Calculations on PdAuNiSn (space group P3m1) (on the lattice of InAuNiSn) with SCAN+rVV10 yield a DOS within ~0.2 eV of EF of 0.485 states/eV per atom and an average Fermi velocity of 4.837 10⁵ m/s.
With hybrid DFT (HSE06), we obtain for Hf2CdC (space group R-3m) a DOS within ~0.2 eV of EF of 0.362 states/eV per atom.
Calculations on In2Te (space group C2/m) (-4.5% biaxial strain in the (001) plane, other dimensions held) with DFT (LDA) yield a DOS within ~0.2 eV of EF of 0.346 states/eV per atom.
With MS0, we obtain for C15 TaCo2 (space group Fd-3m) a DOS within ~0.2 eV of EF of 0.790 states/eV per atom, a DOS spin polarization near EF of 43.76 % and a maximum site-projected spin moment of 1.273 μ_B.
Calculations on PdAu2In4 (space group R-3m) with AM05 yield a DOS within ~0.2 eV of EF of 0.379 states/eV per atom.
Calculations on Rh5Al3 (space group Cmmm) with DFT-PBEsol yield a DOS within ~0.2 eV of EF of 0.637 states/eV per atom, a Voigt–Reuss–Hill shear modulus of 85.66 GPa, a VRH Young's modulus of 227.8 GPa, a ν (Hill average) of 0.330, a longitudinal sound velocity vl (polycrystalline) of 6.049 km/s and a transverse sound velocity vt of the polycrystalline aggregate of 3.048 km/s.
With hybrid DFT (HSE06), we obtain for TaAgCo4 (space group F-43m) a DOS within ~0.2 eV of EF of 0.539 states/eV per atom, a DOS spin polarization near EF of -28.35 % and a maximum site-projected spin moment of 2.028 μ_B.
Calculations on Pt2B (space group P63/mmc) (+2.25% shear strain between [0001] and [11-20]) with DFT-PBEsol yield a DOS within ~0.2 eV of EF of 0.579 states/eV per atom, a strain energy Es of -0.070 meV per atom and a shear component of the stress tensor of -0.017 GPa.